Formula & Symmetry & Case & Theory & Remark & Result \\
\hline
triclinic Mn$_{3}$PaO$_{6}$ & P1, triclinic & - & r2SCAN meta-GGA & the magnetic order is undecided & largest atomic moment 4.14 μB; magnetisation 0.57 T \\
tetragonal CuGa$_{3}$As$_{2}$Se$_{2}$ & P-4m2, tetragonal & (001) surface plane & r2SCAN+rVV10 & may be polar & surface energy 1.20 J/m² \\